Crystal & Symmetry & Method & Remark & Computed least direct gap [eV] & Computed band gap with spin-orbit coupling [eV] \\
\hline
Nd2Co(SO4)2(TeO3)2 & No. 2 & r2SCAN+U & 4f levels left out & 3.72 & 3.60 \\